{"compound": "ScCu₉Al₂", "space_group": "C2/m", "method": "r2SCAN+D3(BJ)-ATM", "mean density of states in a window of roughly ±0.4 eV centred on EF [states/eV per atom]": 0.446}